| Compound | Space group | Method | Shear modulus [GPa] | Tensile modulus [GPa] |
|---|---|---|---|---|
| ZrTa2C3 | P-3m1, trigonal | r2SCAN meta-GGA | 216 | 523 |
| CoNiBeGe | F-43m, cubic | r2SCAN meta-GGA | 90 | 234 |
| palmierite-type Ba3Nb2O8 | R-3m | r2SCAN meta-GGA | 28 | 73 |
| Ti2SiO5 | I41/amd, tetragonal | r2SCAN+U | 58 | 159 |